Simulation summary

formula & space group & case & theory & remark & result \\
\hline
Al₄Cu₂Ag & I4mm & - & PET-MAD-S 1.6 (machine-learned potential) & - & shear modulus (Hill average) 27.02 GPa; Young's modulus (Hill average) 74.21 GPa; elastic constant C11 160.1 GPa; elastic constant C12 66.04 GPa; elastic constant C13 73.64 GPa; elastic constant C33 133.1 GPa \\
Sc6Rh5Ge & Immm & (001) surface, 20.5 Å film & HSE03 & - & calculated band gap 0.00 eV \\
Sn₃Cu₂Au & P3̄m1 & Ge(Sn) (site 2 of 3), 1 in 18 & r2SCAN meta-GGA & - & substitution energy 0.44 eV \\
AlCoY₂ & P4/mmm & Zn(Al), 1 in 8 & DFT (PBEsol) & - & density of states within about 0.4 eV of the Fermi level 0.629 states/eV per atom; spin polarisation near the Fermi level -0.37 %; largest spin moment on one atom 0.868 μB \\
Al₁₂Ni₃CuNb₈ & R3̄m & - & PET-OMat-S (machine-learned potential) & - & volume 15.1 Å³/atom \\
Mo₂TaW₆Nb₃ & Immm & - & HISS & - & calculated band gap 0.00 eV \\
W₇Ta & P4̄m2 & Nb(Ta), 1 in 4 & DFT (PBEsol) & - & density of states within about 0.4 eV of the Fermi level 0.515 states/eV per atom \\
Ge₇S₂SeTe₄ & Cm & - & HSE06 hybrid DFT & - & calculated widest gap near the Fermi level 0.687 eV; calculated gap between filled and empty levels 0.687 eV \\
ZnAgHf & P4/nmm & (001) face, 10.7 Å film & DFT (PBEsol) & - & surface energy 2.54 J/m2 \\
VCs₂F₄ & I4/mmm & Cl(F) (next to 1 V), 1 in 20 & r2SCAN meta-GGA & not the ground state & net spin moment of the cell 15 μB; largest spin moment on one atom 2.416 μB \\
NaCl-type GaN & - & Sb(Ga), 1 in 27 & r2SCAN meta-GGA & - & lattice constant a 4.254 Å; mean distance from the doped site to its 6 nearest neighbours 2.193 Å; change in volume per atom 2.645 % \\
NbTaY₆O₁₄ & C2/m & neutral V(Y) (site 3 of 3), 44-atom cell, from the pure elements & MACE-MPA-0 (machine-learned potential) & - & formation energy 11.27 eV \\
Ti₂Hf₂Mg₄P₃N₅ & P1 & - & r2SCAN meta-GGA & - & density 5.087 g/cm³; mean distance to the nearest neighbour 2.090 Å; lattice constant a 6.579 Å; lattice constant b 6.784 Å; lattice constant c 6.791 Å; mean distance from N to its 6 nearest neighbours 2.418 Å \\
β-PbO₂ & P4₂/mnm & (100) face, 5.0 Å film & PET-OMat-S (machine-learned potential) & - & surface energy 0.69 J/m2 \\
Nb₃Ta₄ZrN₈ & P3m1 & C(N) (site 7 of 8), 12.5% C & r2SCAN meta-GGA & - & density of states within about 0.4 eV of the Fermi level 0.280 states/eV per atom \\
Al₄Ga₃AgCa₂ & P4̄m2 & neutral Alᵢ, 30-atom cell & DFT (PBEsol) & - & density of states within about 0.4 eV of the Fermi level 0.286 states/eV per atom \\
ZnMgSe₂ & Pmc2₁ & - & MS0 & - & mean electron effective mass 0.18 m_e \\
Zn₂Hf₃ & P4/mmm & (110) face, 9.1 Å film & r2SCAN meta-GGA & - & work function 4.28 eV \\
BiIn₂Ca & P4/mmm & neutral V(Ca), 32-atom cell & HSE06 hybrid DFT & doubtful & density of states within about 0.4 eV of the Fermi level 0.405 states/eV per atom \\
NbN & I4₁md & (110) face, 5.1 Å film & DFT-LDA & - & ionization energy 3.34 eV \\
Sn₅In₄ & C2/m & (010) face, 4.8 Å film & r2SCAN meta-GGA & - & mean distance to the nearest neighbour 2.977 Å; distance between the film's outermost nuclei 2.986 Å; shortest distance between two atoms 2.909 Å \\
V3B2 & P4/mbm & Zn substituting for V (12-fold site), 1 in 18 & DFT-LDA & - & density of states within about 0.4 eV of the Fermi level 0.430 states/eV per atom \\
Ga₂InAl₅Te₄Se₄ & Pm & - & HSE06+D3 & - & density 4.377 g/cm³; mean distance to the nearest neighbour 2.553 Å; lattice constant a 6.817 Å; lattice constant b 3.941 Å; lattice constant c 17.31 Å; β of the conventional cell 97.46 ° \\
AlAg₂ & P2₁/m & (010) face, 7.5 Å film & DFT (PBEsol) & - & surface energy 1.16 J/m2 \\